- CaRhN [P4/mmm]: HSE mean density of states in a window of roughly ±0.2 eV centred on EF 0.297 states/eV per atom, average band velocity magnitude at EF 9.101 10⁵ m/s
- Ti4Ga2CN [P-3m1]: SCAN+rVV10 (remark: doubtful: the average over energy may be far from the value at the Fermi level itself, and can even change the other way) mean density of states in a window of roughly ±0.2 eV centred on EF 0.407 states/eV per atom
- TiReSSe3 [P3m1]: r2SCAN+D3(BJ) mean density of states in a window of roughly ±0.2 eV centred on EF 0.506 states/eV per atom, spin polarization ratio near the Fermi energy 64.95 %, maximum local spin moment 0.585 μB
- Ni2CuSn [I4/mmm], -1% equibiaxial strain in (001): r2SCAN+rVV10 mean density of states in a window of roughly ±0.2 eV centred on EF 0.499 states/eV per atom, average band velocity magnitude at EF 5.594 10⁵ m/s, energy relative to the unstrained structure 0.261 meV/atom, mean biaxial stress (tension positive) -1.081 GPa
- HfCu4Au [F-43m], fixed HfNi4Au cell: GGA-PBEsol mean density of states in a window of roughly ±0.2 eV centred on EF 0.523 states/eV per atom, unscreened plasma energy averaged over polarisation directions 4.448 eV, direction-averaged ρλ 10.25 10⁻¹⁶ Ω m²
- Zr4InB2Se [P-6m2]: vdW-DF3-opt1 mean density of states in a window of roughly ±0.2 eV centred on EF 0.501 states/eV per atom
- TiTaNb2N4 [P4mm]: r²SCAN mean density of states in a window of roughly ±0.2 eV centred on EF 0.431 states/eV per atom
- Sc2NiAg [P4/mmm]: HSE12s mean density of states in a window of roughly ±0.2 eV centred on EF 0.584 states/eV per atom, average band velocity magnitude at EF 5.839 10⁵ m/s, modulus of rigidity (Hill average) 37.68 GPa, isotropic Young's modulus in the Voigt–Reuss–Hill (VRH) scheme 99.73 GPa, c11 162.6 GPa, c12 52.12 GPa
- CaRhZn [Imma]: r2SCAN+SOC mean density of states in a window of roughly ±0.2 eV centred on EF 0.469 states/eV per atom
- Sc4GeSe2S [P2/m]: optPBE-vdW mean density of states in a window of roughly ±0.2 eV centred on EF 0.441 states/eV per atom
- RuAg [P3m1]: GGA-PBEsol mean density of states in a window of roughly ±0.2 eV centred on EF 0.989 states/eV per atom, spin polarization ratio near the Fermi energy -2.21 %, maximum local spin moment 0.314 μB, unscreened plasma energy averaged over polarisation directions 5.572 eV, ab-plane unscreened plasma frequency 6.253 eV, bare c-axis plasma frequency ωp,c 3.865 eV
- NbRh3Ga2 [P4/mmm], fixed VRh3Ga2 cell: HSEsol mean density of states in a window of roughly ±0.2 eV centred on EF 0.244 states/eV per atom
- orthorhombic CrB, [100]–[010] shear strain: +2.4%: GGA-PBEsol mean density of states in a window of roughly ±0.2 eV centred on EF 0.664 states/eV per atom, average band velocity magnitude at EF 3.429 10⁵ m/s, energy relative to the unstrained structure 3.443 meV/atom, τ 5.649 GPa
- Nb3Cu [Pm-3n]: AM05 mean density of states in a window of roughly ±0.2 eV centred on EF 1.403 states/eV per atom
- MnP-type NiGe, uniaxial strain ∥ [001]: +2%: HSE mean density of states in a window of roughly ±0.2 eV centred on EF 0.216 states/eV per atom, energy relative to the unstrained structure 1.999 meV/atom, tension-positive uniaxial stress 2.741 GPa
- Hf2RuCu [Fm-3m], +1.6% strain along the [110] axis, no transverse cell relaxation: r²SCAN mean density of states in a window of roughly ±0.2 eV centred on EF 0.682 states/eV per atom, average band velocity magnitude at EF 3.781 10⁵ m/s, energy relative to the unstrained structure 3.248 meV/atom, tension-positive uniaxial stress 3.784 GPa
- LiGeP2 [I-42d]: HSE mean density of states in a window of roughly ±0.2 eV centred on EF 0.558 states/eV per atom
- BaPt2In2 [I4/mmm]: optPBE-vdW mean density of states in a window of roughly ±0.2 eV centred on EF 0.591 states/eV per atom
- Zr2AlN [R-3m]: MS0 mean density of states in a window of roughly ±0.2 eV centred on EF 0.358 states/eV per atom, average band velocity magnitude at EF 4.918 10⁵ m/s
- YRu2Ga2C [P4/mmm]: optB88-vdW+SOC mean density of states in a window of roughly ±0.2 eV centred on EF 0.522 states/eV per atom
- V3S2Se3Te [Cm]: rVV10 mean density of states in a window of roughly ±0.2 eV centred on EF 0.477 states/eV per atom, spin polarization ratio near the Fermi energy -58.96 %, maximum local spin moment 0.791 μB
- TaVGe2Si2 [Amm2]: AM05 mean density of states in a window of roughly ±0.2 eV centred on EF 0.358 states/eV per atom
- AlTiTa [P4/nmm], on the lattice of MgTiTa: AM05 mean density of states in a window of roughly ±0.2 eV centred on EF 1.158 states/eV per atom
- ScO [P63/mmc]: optB86b-vdW mean density of states in a window of roughly ±0.2 eV centred on EF 0.331 states/eV per atom